First-principles data

crystal	symmetry	case	theory	remark	isotropic ¹³C hyperfine coupling constant [MHz]	dipolar part of the ¹³C hyperfine interaction, (A∥ − A_iso)/2 [MHz]	Voronoi spin population of the atom [electrons]
4H-silicon carbide	-	complex of a B-for-C substitution and an Al-for-Si substitution, 4H polytype, charge -1, spin 1/2, on the hexagonal site of Si and the quasi-cubic site of C, about Cs symmetry, nucleus: C with 3 Si at 1.85 Å and 1 Al at 1.96 Å, 3.29 Å from the atom with the most spin	DD-PBE0 on HSE06 geometries	-	8.53	3.43	0.030
carbon	Fd-3m	complex of a monovacancy and a substitutional Be atom, charge +1, spin 1/2, about Cs symmetry, nucleus: C with 4 C at 1.52 to 1.56 Å, 3.99 Å from the atom with the most spin, mean of 4 alike	DD-PBE0 on HSE06 geometries	may not be the lowest state of this charge	12.1	1.89	0.015